Calculated properties

NaCaLaI6 (P312)
functional: PET-OMat-S+D3(BJ) (machine-learned potential)
bulk modulus: 20 GPa

Cd5ZnSSe5 (Cm)
functional: SevenNet-l3i5 (machine-learned potential)
bulk modulus: 48 GPa

HfZrSi2 (Pmc21)
functional: SevenNet-0 (machine-learned potential)
bulk modulus: 144 GPa

CoNiAl2 (P2/m)
functional: PET-OMat-S (machine-learned potential)
bulk modulus: 138 GPa

ordered In0.4Ga0.6As (C2)
functional: DFT (PBEsol)
bulk modulus: 60 GPa

TaNb3AsP3 (Cm)
functional: PET-OMat-S (machine-learned potential)
bulk modulus: 183 GPa

Ir4Pd (C2/m)
functional: PET-OMat-S (machine-learned potential)
bulk modulus: 285 GPa

Sn2MoWO10 (Pm)
functional: DFT (PBEsol)
bulk modulus: 21 GPa